We ran DFT (r2SCAN) on orthorhombic Ag₂Ba (Cmmm, No. 65) and found that its elastic Debye temperature is 170.3 K.
We ran DFT (LDA) on hexagonal FHLa₂Te₂ (P6̄m2, No. 187) and found that its elastic Debye temperature is 306.6 K.